Simulation summary

Be2Ru (space group P63/mmc, hexagonal), (10-10) slab, film 3.7 angstroms in thickness / LDA / vacuum work function: 4.84 eV
MgYNi2Si2 (space group P-3m1, trigonal), (11-20) slab, film 4.0 angstroms in thickness / PBEsol / vacuum work function: 4.00 eV
HfNbMn2 (space group Fm-3m), (110) surface, 8.7 Å film / HISS (remark: doubtful) / vacuum work function: 4.25 eV
Mg4Ag3Sn (space group R-3m), (11-20) surface, 7.1 Å film / HSE06 / vacuum work function: 3.87 eV
CaMgBi (space group I4/mmm, tetragonal), (100) slab, film 9.0 angstroms in thickness / r²SCAN+SOC / vacuum work function: 3.60 eV
RuCo2Al3 (space group P4/mmm, tetragonal), (110) slab, film 6.1 angstroms in thickness / HSE06 (remark: doubtful: the cells may be in different spin or electronic states, so their differences needn't come from the stated change) / vacuum work function: 4.74 eV
V4Cr2Mn3 (space group P-3m1, trigonal), (0001) slab, film 14.9 angstroms in thickness / PBEsol / vacuum work function: 4.40 eV
V4AuCuC2 (space group P-6m2, hexagonal), (11-20) slab, film 5.8 angstroms in thickness / HSE06 / vacuum work function: 3.98 eV
Hf3Mn2Ir (space group P4/mmm), (110) surface, 8.9 Å film / PBEsol / vacuum work function: 4.34 eV
MnCr2WO8 (space group Cmmm, orthorhombic), (100) slab, film 9.5 angstroms in thickness / HSE06 (remark: not the ground state) / vacuum work function: 6.10 eV
Hf4NbS10 (space group C2/m), sheet, 2 layers / rVV10 / vacuum work function: 5.57 eV
NbNiAs, film, in (100) orientation,, thickness ≈ 9 Å, P substituted for the outermost As / MS1 / vacuum work function: 4.77 eV
CaMn2NP (space group Cmcm, orthorhombic), (100) slab, film 5.3 angstroms in thickness / HSE06 / vacuum work function: 3.28 eV
Nb3Si2 (space group P4/mbm, tetragonal), (100) slab, film 13.4 angstroms in thickness / optB88-vdW / vacuum work function: 4.59 eV
Pd5Se4 (space group P21/c, monoclinic), (001) slab, film 10.8 angstroms in thickness / vdW-DF2 / vacuum work function: 5.50 eV
HfNb2N (space group P4/nmm), (100) surface, 4.9 Å film / PBEsol / vacuum work function: 3.61 eV
Sc4IrCu2In (space group R-3m, rhombohedral), (11-20) slab, film 11.6 angstroms in thickness / PBEsol / vacuum work function: 3.68 eV
TaNbN2 (space group P-62m, hexagonal), (10-10) slab, film 5.9 angstroms in thickness / r²SCAN+SOC / vacuum work function: 4.30 eV
TiMoC (space group I41md, tetragonal), (110) slab, film 6.0 angstroms in thickness / BEEF-vdW / vacuum work function: 3.74 eV
HfN (space group P63/mmc, hexagonal), (10-10) slab, film 13.5 angstroms in thickness / HSE06 / vacuum work function: 3.89 eV [experiment: HfN (Fm-3m): work function 3.7 eV]
BaSr4Zn (space group P4/mmm, tetragonal), (101) slab, film 11.6 angstroms in thickness / r²SCAN+SOC / vacuum work function: 2.51 eV
ScRhCu2 (space group I4/mmm, tetragonal), (100) slab, film 3.7 angstroms in thickness / LDA / vacuum work function: 3.24 eV
Zr3C2 (space group R-3m, rhombohedral), (11-20) slab, film 5.0 angstroms in thickness / HSE06 / vacuum work function: 3.03 eV
CuGe2As3 (space group Imm2, orthorhombic), (100) slab, film 5.9 angstroms in thickness / r2SCAN / vacuum work function: 5.07 eV